DFT results

## Ru(0001), with a quarter layer of O in hcp hollows (2×2), Cl atom (bonded to 3 Ru of the surface; one of 2 alike) of reacted PCl3 (split into ClP (on O and Ru) and 2 × Cl (on Ru)), coverage 0.99 per nm²
PBEsol ΔSCF on r²SCAN+rVV10 geometries results
remark: not checked against measurements; other products may be lower
Cl 2p3/2 core-level shift (CLS) from Cl bound to P in gas-phase PCl3 after conversion to the vacuum scale by adding the adsorbate-free surface's work function: -2.50 eV

## dehydrated amorphous SiO2 surface exposing strained silicon atoms and bearing 1.4 free OH groups per square nanometer, F atom (bonded to Hf, and to Si of the surface) of intact adsorbed HfF4, adsorption density 0.69 nm⁻²
r²SCAN on r²SCAN+rVV10 geometries results
remark: one small patch, and a learned potential made the glass; the surface is metastable, as it has a lower form; partly dissociated, with a bond stretched by over 18%; at best metastable, as a reacted form is lower
Bader charge on F in the ground state: -0.82 e
Bader charge on core-ionised F, counting the hole's positive charge: -0.03 e
gain in QTAIM electron population of the adsorbate due to the core hole (exaggerates the charge transfer): 0.18

## gaseous tris(tert-butoxo)bismuth (Bi(OtBu)3), C atom (bonded to O and 3 C; one of 3 alike), single molecule in vacuum
r²SCAN ΔSCF on r²SCAN+rVV10 geometries results
remark: its lab check passed, but lacked some of these elements
C 1s CEBE (vs. vacuum, calibrated to one measured line): 291.64 eV
C 1s XPS peak shift in binding energy, referenced to C with 4 bonded H neighbours in CH4 vapour: 0.80 eV
C 1s initial-state shift vs. C bound to 4 H in CH4(g): 2.13 eV
C 1s BE shift due to final-state effects, referenced to C with 4 bonded H neighbors in CH4 vapor: -1.33 eV

## zinc blende GaN with Mg on 8.33% of the cation sites and Ti on 8.33% of the cation sites, stress-free, one quasi-random Ga40Mg4Ti4N48 cell
r²SCAN+rVV10 results
effective coordination number around N: 4.0
average bond length of N: 1.951 Å

## S substituting for one Ru atom at a depth of 2.2 Å in Ru/Si-terminated RuSi(110) (CsCl structure)
rev-vdW-DF2 results
remark: this method missed its lab check on pure metals; metastable, as the impurity lies over 1 eV lower away from the site
ΔE for host + H2S(g) → host with S replacing one Ru + H2(g) + Ru(s): 3.59 eV
solute segregation energy (zero at the corresponding site 4.2 Å deep, negative where this site is more stable): -0.32 eV

## Al2Ti (Cmmm, no. 65), titanium on the aluminum site, the 2b Al site, with the a axis shorter than b
r²SCAN + defect scattering theory results
remark: not checked against measurements; it's magnetic in only some functionals
orientationally averaged specific residual resistivity (dilute limit): 23.4 μΩ cm per at.%
specific residual resistivity along the a axis (dilute limit): 15.8 μΩ cm per at.%
b-axis residual resistivity per atomic percent in the dilute limit: 21.7 μΩ cm per at.%
specific residual resistivity along the c axis (dilute limit): 32.6 μΩ cm per at.%

## Si3N4 glass, one Kr atom, deepest energy well in a single cell, centered 2.33 Å from the closest atom of the undisturbed matrix, with a closest contact of 2.60 Å between Kr and N
rev-vdW-DF2 on r²SCAN+rVV10 geometries results
remark: not checked against measurements; a learned potential made the glass
incorporation energy E_inc (free-gas reference, negative means bound): 2.19 eV

## gaseous LaH(OMe)2, name: hydridodimethoxolanthanum
binary-encounter-Bethe (BEB) theory on Hartree-Fock orbitals with an ωB97M-V threshold results
remark: not checked against measurements; Hartree-Fock's electronic state may differ from DFT's
Maxwellian electron-impact ionization rate coefficient at Te = 2 eV: 6.9e-16 m³/s
Maxwellian electron-impact ionization rate coefficient at Te = 3 eV: 4.4e-15 m³/s
Maxwellian electron-impact ionization rate coefficient at Te = 5 eV: 2.3e-14 m³/s
Maxwellian electron-impact ionization rate coefficient at Te = 10 eV: 1.1e-13 m³/s